DFT results

## monoclinic ordered HfS$_{0.5}$Se$_{1.5}$ [P2$_{1}$/m]
r2SCAN+D3(BJ) results
remark: doubtful
electron effective mass: 0.53 electron masses

## YSc2Pd4In [R-3m], Hf substituting for Y, 1 in 4
HSE06 results
density of states within about 0.4 eV of the Fermi level: 0.451 states/eV per atom

## tetragonal AuRhFe$_{2}$ [P4/mmm], neutral Au vacancy ($\mathrm{V_{Au}}$), 32-site supercell
PBEsol results
mean outward shift of the defect site's first shell of neighbours: -0.069 Å
largest shift of a host atom: 0.069 Å

## Y4Ag2InGa [R-3m], (11-20) surface, 10.2 Å film
LDA results
remark: doubtful: it includes the strain energy of another functional's geometry
surface energy: 1.21 J/m²

## rhombohedral Cu$_{4}$Co$_{3}$ [R3m]
MEAM (force field) results
remark: without LO-TO splitting
highest zone-center phonon: 257 cm⁻¹

## orthorhombic La$_{2}$OS$_{2}$ [Cmc2$_{1}$]
PBEsol results
shear modulus (Hill average): 36.23 GPa
Young's modulus (Hill average): 94.56 GPa
Poisson's ratio (Hill average): 0.305
longitudinal speed of sound in a polycrystal: 4.914 km/s
transverse speed of sound in a polycrystal: 2.604 km/s

## trigonal Mo$_{4}$W$_{2}$Nb$_{3}$ [P$\bar{3}$m1], vanadium-on-Mo substitution (next to 4 Nb and 4 W), 1 in every 16 substituted
r2SCAN results
density of states within about 0.4 eV of the Fermi level: 0.532 states/eV per atom

## tetragonal ZnWNb$_{14}$ [P4/mmm], neutral W-on-Nb antisite ($\mathrm{W_{Nb}}$) (site 1 of 5), 32-site supercell
HSE06 results
density of states within about 0.4 eV of the Fermi level: 0.852 states/eV per atom

## V2WMoS8 [P3m1], neutral V interstitial, 36-atom cell
optB88-vdW results
density of states within about 0.4 eV of the Fermi level: 0.431 states/eV per atom
spin polarisation near the Fermi level: -7.20 %
net spin moment of the cell: 4.255 μB
largest spin moment on one atom: 1.766 μB

## cubic MoTa$_{3}$(110) surface [Fm$\bar{3}$m], film 9.2 angstroms in thickness
PBEsol results
surface energy: 2.68 J/m²

## Cu2TlAlS4 [I-4]
MACE-MPA-0+D3(BJ) (machine-learned potential) results
shear modulus (Hill average): 23.16 GPa
Young's modulus (Hill average): 63.10 GPa
elastic constant C11: 92.77 GPa
elastic constant C12: 65.25 GPa
elastic constant C13: 68.34 GPa
elastic constant C33: 97.06 GPa

## tetragonal Ga$_{6}$NbTi [P4/mmm], Pb-on-Ga substitution ($\mathrm{Pb_{Ga}}$) (next to 8 Ga and 4 Nb), 1 in every 24 substituted
HSE06 results
density of states within about 0.4 eV of the Fermi level: 0.202 states/eV per atom

## ScFe4As2 [P42/mnm], (100) surface, 10.4 Å film
HISS results
remark: doubtful
work function: 4.75 eV

## triclinic In$_{4}$Ag$_{5}$(001) surface [P$\bar{1}$], film 8.8 angstroms in thickness
r2SCAN+D3(BJ) results
work function: 4.17 eV

## A15 IrCr$_{3}$, Ru-on-Cr substitution ($\mathrm{Ru_{Cr}}$), 1 in every 24 substituted
r2SCAN+rVV10 results
density of states within about 0.4 eV of the Fermi level: 1.216 states/eV per atom

## orthorhombic GaCu$_{3}$Sr$_{4}$ [Pmm2]
MS-PBEl results
density of states within about 0.4 eV of the Fermi level: 0.664 states/eV per atom